crystal	symmetry	case	method	remark	electron work function [eV]
beta-TiCu4	-	(001) surface plane, film thickness 19.2 Å	PBEsol	-	4.86
CoTeS	-	sulfur-site selenium (Se_S) in a sheet, substitution level 1/12	r2SCAN-L	doubtful	4.45
InPd4Sb3	Imm2	(010) surface plane, film thickness 11.2 Å	HSE06	doubtful: the cells may differ in a second way, such as a distortion that only some of them made, so their differences needn't come from the stated change	5.05
Ru4NiSi5	C2/m	(100) surface plane, film thickness 5.9 Å	r2SCAN	-	4.72
TiW	Cmme	(010) surface plane, film thickness 9.1 Å	PBEsol	-	4.67
YZr3C2S2	P3m1	(11-20) surface plane, film thickness 6.9 Å	HSE06	-	3.00
LaPd2Ga	P63/mmc	(10-10) surface, 7.6 Å film	r2SCAN	-	3.28
Ta3Mo3C4	P4mm	(110) surface, 6.6 Å film	r2SCAN+SOC	-	3.98
SnAsSe3	R3m	freestanding sheet, 1 layer thick	rev-vdW-DF2	-	5.33
CaFeNiSi2	I-4m2	(100) surface, 11.6 Å film	LDA	-	4.24
MgLaY	I4mm	(100) surface plane, film thickness 5.6 Å	PBEsol	-	2.95
Ca3Mg4Sc	P4/mmm	(110) surface, 5.3 Å film	r2SCAN+D3(BJ)	-	3.08